Computed values

Calculations on an O atom (neighbours Ga at 1.84 Å (which has 4 O), Zn at 2.02 Å (4 O), In at 2.11 Å (5 O); 3.22 Å from the defect) at an O vacancy (charge +2; the missing O was bonded to 4 Zn; nearest metals Zn at 2.3 Å, Zn at 2.4 Å, Zn at 2.4 Å, Zn at 3.3 Å and Zn at 3.4 Å) in a-InGaZnO₄ with LAK with a full core hole on r2SCAN geometries (remark: such values missed their lab check; a learned potential made the glass) yield an O K-edge XAS onset shift vs. the same atom in the defect-free structure of -0.82 eV and an E_centroid(with defect) − E_centroid(without defect) for the same atom's O K-edge absorption of 0.10 eV.

With r2SCAN with a full core hole, we obtain for an O atom (of a hydroxyl; neighbours Zn at 1.98 Å (which has 4 O), Zn at 2.00 Å (4 O), Zn at 2.09 Å (4 O); H at 1.022 Å; 1.02 Å from the defect) at interstitial H (charge +1; as a hydroxyl; nearest metals Zn at 2.3 Å, Zn at 2.3 Å, Zn at 2.7 Å, Zn at 2.7 Å and Ga at 2.8 Å) in amorphous In-Ga-Zn oxide (In:Ga:Zn = 2:1:3) (remark: such values missed their lab check; a learned potential made the glass) an O K-edge XAS onset shift vs. the same atom in the defect-free structure of 1.94 eV and an E_centroid(with defect) − E_centroid(without defect) for the same atom's O K-edge absorption of 1.11 eV.